Computed values

When tetragonal InAu2N [P4/mmm] is calculated with DFT-LDA, the formation energy is 0.66 eV per atom.
We ran PBE+D3(BJ) on tetragonal Al2Sn [I4/mmm] and found that its formation energy is 0.13 eV per atom.